DFT results

| Compound | Space group | Theory | Energy of formation [eV per atom] |
|---|---|---|---|
| CoIn2 | C2/c | DFT-PBEsol | -0.03 |
| In3B5N8 | P3m1 | DFT (LDA) | -0.03 |